| Crystal | Theory | Remark | Result |
|---|---|---|---|
| junction between Si0.28125Ge0.71875 and Si0.875Ge0.125, strained to Si (001) | HSE06 + SOC | - | electron barrier from the first layer into the second -0.229 eV; hole barrier from the first layer into the second 0.620 eV; computed first layer's gap 0.630 eV; computed second layer's gap 1.02 eV |
| junction between In0.5Ga0.5P and In0.5Al0.125Ga0.375As0.6875P0.3125, strained to GaAs (001) | HSE06 + SOC | - | electron barrier from the first layer into the second -0.277 eV; hole barrier from the first layer into the second -0.432 eV; computed first layer's gap 1.92 eV; computed second layer's gap 1.21 eV |
| GaAs/GaP on GaAs0.375P0.625(110) | HSE06 + SOC | - | electron barrier from the first layer into the second 0.0755 eV; hole barrier from the first layer into the second 0.619 eV; computed first layer's gap 1.44 eV; computed second layer's gap 2.13 eV |
| Al0.625Ga0.375As/GaP0.6875Sb0.3125 on AlAs(110) | HSE06 + SOC | - | electron barrier from the first layer into the second 0.0203 eV; hole barrier from the first layer into the second -0.530 eV; computed first layer's gap 1.97 eV; computed second layer's gap 1.46 eV |
| junction between Si0.78125Ge0.21875 and Si0.5Ge0.5, strained to Si0.84375Ge0.15625 (001) | HSE06 + SOC | - | electron barrier from the first layer into the second 0.116 eV; hole barrier from the first layer into the second -0.289 eV; computed first layer's gap 1.03 eV; computed second layer's gap 0.858 eV |
| junction between β-Ga2O3 and β-Al0.25Ga1.75O3, strained to β-AlIn0.5Ga0.5O3 (001) | a dielectric-dependent hybrid + SOC | - | electron barrier from the first layer into the second 0.172 eV; computed first layer's gap 4.89 eV; computed second layer's gap 5.05 eV |
| junction between β-In0.25Ga1.75O3 and β-Al0.5In0.25Ga1.25O3, strained to β-Ga2O3 (010) | a dielectric-dependent hybrid + SOC | - | electron barrier from the first layer into the second 0.449 eV; computed first layer's gap 4.85 eV; computed second layer's gap 5.17 eV |
| junction between Al0.1875Ga0.8125N and In0.3125Al0.1875Ga0.5N, strained to GaN (10−10) | HSE06 + SOC | - | electron barrier from the first layer into the second -0.735 eV; computed first layer's gap 3.50 eV; computed second layer's gap 2.47 eV |
| junction between GaAs0.875P0.125 and In0.375Ga0.625P, strained to In0.375Ga0.625P (001) | HSE06 + SOC | - | electron barrier from the first layer into the second 0.136 eV; hole barrier from the first layer into the second 0.437 eV; computed first layer's gap 1.48 eV; computed second layer's gap 2.06 eV |
| junction between Sr0.5Ca0.5ZrO3 and SrZrO3, strained to PrScO3 (001) | a dielectric-dependent hybrid + SOC | this method failed a lab check: barrier for electrons | electron barrier from the first layer into the second -0.102 eV |
| Si0.46875Ge0.53125/Si0.15625Ge0.84375 on Si(110) | HSE06 + SOC | - | electron barrier from the first layer into the second 0.0240 eV; hole barrier from the first layer into the second -0.325 eV; computed first layer's gap 0.663 eV; computed second layer's gap 0.362 eV |
| BiAlO3/LaAlO3 on NdGaO3(001) | a dielectric-dependent hybrid + SOC | this method failed a lab check: barrier for electrons | electron barrier from the first layer into the second 2.03 eV |
| junction between InAs0.9375Sb0.0625 and In0.8125Al0.1875As, strained to InAs (001) | HSE06 + SOC | - | electron barrier from the first layer into the second 0.236 eV; hole barrier from the first layer into the second 0.141 eV; computed first layer's gap 0.212 eV; computed second layer's gap 0.589 eV |
| Al0.0625Ga0.9375As/In0.4375Ga0.5625P on GaAs(001) | HSE06 + SOC | - | electron barrier from the first layer into the second 0.153 eV; hole barrier from the first layer into the second 0.429 eV; computed first layer's gap 1.37 eV; computed second layer's gap 1.95 eV |
| junction between Si0.78125Ge0.21875 and Si, strained to Si (001) | HSE06 + SOC | - | electron barrier from the first layer into the second -0.0639 eV; hole barrier from the first layer into the second 0.231 eV; computed first layer's gap 0.956 eV; computed second layer's gap 1.12 eV |
| Si0.625Ge0.25Sn0.125/Si0.875Ge0.09375Sn0.03125 on Ge(001) | HSE06 + SOC | - | electron barrier from the first layer into the second -0.331 eV; hole barrier from the first layer into the second 0.127 eV; computed first layer's gap 0.744 eV; computed second layer's gap 0.541 eV |
| In0.1875Al0.125Ga0.6875As0.375P0.625/GaAs on GaAs(001) | HSE06 + SOC | - | electron barrier from the first layer into the second -0.239 eV; hole barrier from the first layer into the second -0.275 eV; computed first layer's gap 1.82 eV; computed second layer's gap 1.30 eV |
| junction between In0.5Ga0.5P and In0.125Al0.3125Ga0.5625As0.8125P0.1875, strained to GaAs (001) | HSE06 + SOC | - | electron barrier from the first layer into the second 0.0861 eV; hole barrier from the first layer into the second -0.260 eV; computed first layer's gap 1.94 eV; computed second layer's gap 1.77 eV |
| junction between In0.125Ga0.875Sb and In0.0625Al0.4375Ga0.5As0.375Sb0.625, strained to InAs (001) | HSE06 + SOC | - | electron barrier from the first layer into the second 0.0786 eV; hole barrier from the first layer into the second 0.384 eV; computed first layer's gap 0.468 eV; computed second layer's gap 0.930 eV |
| Al0.1875Ga0.8125Sb/InAs0.9375Sb0.0625 on GaSb(110) | HSE06 + SOC | - | electron barrier from the first layer into the second -1.06 eV; hole barrier from the first layer into the second 0.467 eV; computed first layer's gap 0.802 eV; computed second layer's gap 0.209 eV |
| junction between MgS and CdS, strained to CdS (001) | HSE06 + SOC | - | electron barrier from the first layer into the second -1.47 eV; hole barrier from the first layer into the second -0.721 eV; computed first layer's gap 4.30 eV; computed second layer's gap 2.11 eV |
| junction between In0.6875Ga0.3125As0.25P0.75 and In0.5625Al0.4375As, strained to InP (001) | HSE06 + SOC | - | electron barrier from the first layer into the second 0.190 eV; hole barrier from the first layer into the second -0.0284 eV; computed first layer's gap 1.13 eV; computed second layer's gap 1.29 eV |
| junction between AlAs and AlAs0.625Sb0.375, strained to AlAs (001) | HSE06 + SOC | - | electron barrier from the first layer into the second -0.0173 eV; hole barrier from the first layer into the second -0.751 eV; computed first layer's gap 1.99 eV; computed second layer's gap 1.22 eV |
| junction between CdTe and CdSe0.1875Te0.8125, strained to CdTe (110) | HSE06 + SOC | - | electron barrier from the first layer into the second -0.236 eV; hole barrier from the first layer into the second 0.0613 eV; computed first layer's gap 1.27 eV; computed second layer's gap 1.09 eV |